At the DFT (r2SCAN) level, Cd2SnSiP4 (I-4, no. 82) (remark: no self-trapped carrier was found) shows a hole self-trapping energy of 0.00 eV.
According to r2SCAN+rVV10, SbTeSe (C2/m, no. 12) has a mean surface energy of the equilibrium shape of 0.30 J/m², a share of the equilibrium shape on its main form of face of 25 %, a flatness of the equilibrium shape of 1.19, an elongation of the equilibrium shape of 1.08, a sphericity of the equilibrium shape of 0.91 and a formation energy of a 5 nm particle of -0.100 eV per atom.
At the RPBE level, a (02-21)-oriented surface of Co3IrGe3Sb6Se3 (R-3, no. 148) shows an adsorption energy of H by RPBE of -0.14 eV.
At the PET-MAD, on structures that it relaxed and DFT didn't level, the (11-20) surface of Mg4NiTe4 (R3m) (remark: on (11−20), with the saddle 0.23 eV below the gas) shows a barrier to splitting gaseous H2 by a learned potential, which relaxed the structures of 0.00 eV.
According to r2SCAN+D4, gold (Cmcm, no. 63) has a density of 18.70 g/cm³ and a states at Fermi level of 0.281 per eV per atom. Experimentally, Au (Fm-3m) has a density of 19.3 g/cm³ (pure).
According to hybrid DFT (HSE06), Mg2S2Cl3 (P-1, no. 2) has a calculated band gap of 3.15 eV.
According to DFT (r2SCAN), NaSc3Ga4Hf2N10 (P3m1, no. 156) has a density of 6.59 g/cm³, an energy above competing phases of 26 meV/atom, a cohesive energy of 5.65 eV/atom and a states at Fermi level of 0.05 per eV per atom.
According to DFT (r2SCAN), La3ThO6I (Cmcm, no. 63) has a volume of 21.0 Å³ per atom.
At the DFT (r2SCAN) level, Ti7Ir6Pt3N3 (Pm-3m, no. 221) shows a formation energy of -0.98 eV per atom.
According to r2SCAN+rVV10, Rb2Ba4Sr2Ti7O20Cl2 (Fmm2, no. 42) has a magnetic moment of 0.00 μB per atom.
According to hybrid DFT (HSE06), SrLu2O4 (Pnma) has a calculated least direct gap of 5.30 eV.
According to r2SCAN+U+rVV10, sodium cuprate(III) (C2/m, no. 12) has a volume of 10.8 Å³ per atom.